DFT results

Calculations on amorphous Ru36Al24O40 (melt-quenched) with DFT (PBEsol) (remark: its elements have begun to separate, so it may depend on the cell's size; a learned potential made the glass) yield a typical Al–Al NN distance of 2.77 Å, a typical nearest-neighbour distance from Al to Ru of 3.12 Å, a typical nearest-neighbour distance from Al to O of 1.76 Å, a typical Ru–Ru NN distance of 2.46 Å, a typical nearest-neighbour distance from Ru to O of 2.23 Å and a typical O–O NN distance of 2.52 Å.
Calculations on cleavage along the (0001) plane of aluminum nitride (AlN) (P6₃mc, No. 186) (wurtzite structure, cut between atomic planes 1.90 Å apart, with Al outermost on one side and N on the other) with r2SCAN meta-GGA (remark: on a k-mesh that may miss the band edges) yield a theoretical E_g with the two halves rigidly pulled apart by 1.4 Å of 0.43 eV, a theoretical E_g with the two halves rigidly pulled apart by 1.9 Å of 0.00 eV, a theoretical E_g with the two halves rigidly pulled apart by 2.6 Å of 0.00 eV and a theoretical E_g with the two halves rigidly pulled apart by 3.6 Å of 0.00 eV.
With LDA on r2SCAN+rVV10 geometries, we obtain for a wurtzite-phase Al₀.₆₇Sc₀.₃₃N(0001) layer between two platinum (111) contacts held at the same potential (8 cation planes thick, ordered alloy with zigzag chains of the rarer cation, fcc Pt strained to fit the film, abrupt single-domain model, polarized from bottom to top, with one added H atom in the layer of cation plane 3 from the bottom, one per 55 Å², neutral cell) (remark: not checked against measurements) a raw formation energy of an added H atom with respect to H₂ at 0 K of 0.23 eV.
With r2SCAN+rVV10 on r2SCAN geometries, we obtain for an extra nickel atom in CH₂-bridged organosilicate glass (SiCOH) with a CH₂ bridge fraction of 0.25 (charge +1, mean over cells) (remark: not checked against measurements; the glass is a bond-switching model; an electronic state is unsure) an E_m for migration 10 Å away from the lowest-energy site of 0.94 eV.
With r2SCAN+rVV10, we obtain for an unsupported (100) nanosheet comprising 6 cationic layers of orthorhombic Pca21-HfO₂ (polar axis c, 1×2 cell, bare, doped with 2 Lu for Hf and 1 O vacancy per 51 Å² cell, dopants in the middle layers) (remark: not checked against measurements; the doped film is only metastable) a dopant-induced mean bond-vector change of cation layer 1 (counted from each surface and averaged over both faces) of 0.18 Å, a dopant-induced mean bond-vector change of cation layer 2 (counted from each surface and averaged over both faces) of 0.22 Å and a dopant-induced mean bond-vector change of cation layer 3 (counted from each surface and averaged over both faces) of 0.22 Å.
Calculations on the aqueous cleavage of the Si-O bond of Si(OH)3-OAs(OH)2 (a cluster model of arsenic-doped oxide) by H2PO4⁻ (3 further explicit waters, etchant at 1 mol/L, associative path) with ωB97M-V/SMD//B3LYP-D4 (remark: this method missed its lab check) yield an activation free energy at 25 °C (largest rise from the reactants or any earlier minimum) of 56.7 kJ mol⁻¹, a log10 of the per-bond transition state theory rate in s⁻¹ at 25 °C in 1 M etchant of 2.9 and a dilute-limit log k at 25 °C (k = second-order Eyring rate constant per bond in M⁻¹ s⁻¹) of 2.9.
Calculations on the etch step (*N)2(*NH)Si(NH2) + HCl(g) → (*N)(*NH)SiCl(NH2) + *NH (HCl breaking the Si-N back bond (to *N)) on a-Si₃N₄ surface at coverages of 4.3 nm⁻² for NH₂ and 4.3 nm⁻² for NH (at the Si that starts bonded to N at 1.71, N at 1.71, N at 1.81 and N at 1.85 Å, whose 1.85 Å bond breaks, 1.16 nm² cell) with HSE06-D3(BJ)//r2SCAN+rVV10 (remark: not checked against measurements; its edge-sharing tetrahedra may be unusually reactive; one patch of a glass that a learned potential made; one site of one small amorphous model; the surface is metastable, as it has a lower form) yield a reaction energy ΔE_r (product relative to isolated reactants) of -1.81 eV.
Calculations on C on Si's site next to Cl on C's site in 4H-SiC (P63mc) (on the hexagonal site of C and the quasi-cubic site of Si, net spin 1 μB at charge +2 and 0 μB at charge +1, in a metastable form at charge +2) with HISS (remark: other motions may carry the capture; such barriers missed their lab check, and real ones can be far lower) yield a ΔE_b for e⁻ capture (Marcus), initial charge state +2 of 0.13 eV.